According to DFT (r2SCAN), CLYC (Cs₂LiYCl₆) has a formation energy per atom of -2.46 eV/atom.